Simulation summary

compound & symmetry & case & theory & energy relative to the unstrained cell [meV/atom] & uniaxial stress, positive in tension [GPa] \\
\hline
CsNa2Bi & No. 59 & -1% uniaxial strain along [010] & MACE-MPA-0 (machine-learned potential) & 0.126 & -0.104 \\